First-principles data

At the DFT (PBEsol) level, ordered W<sub>0.5</sub>Mo<sub>0.5</sub> in P2<sub>1</sub>/m shows a room-temperature resistivity of 5.3 uOhm cm. At the DFT-LDA level, ordered YZn<sub>0.5</sub>Hg<sub>0.5</sub> in Fm-3m (remark: doubtful: the average over energy may be far from the value at the Fermi level itself, and can even change the other way) shows a DOS near E<sub>F</sub> (about ±0.4 eV) of 0.957 states/eV per atom.